| compound | space group | system | theory | remark | total magnetic moment per atom [μ_B/atom] |
|---|---|---|---|---|---|
| KCuVN2 | P-4m2, tetragonal | uniaxial strain ∥ [110]: +2% | DFT (PBE) | - | 0.19 |
| VCrO3 | R32, rhombohedral | - | DFT (PBE) | not the ground state | 0.00 |
| Ti2Pb3C3Sn2 | R3m, rhombohedral | - | r2SCAN meta-GGA | - | 0.25 |
| MnFe2Ni9 | P-3m1, trigonal | (0001) plane strained biaxially by +3% | DFT (PBEsol) | - | 1.21 |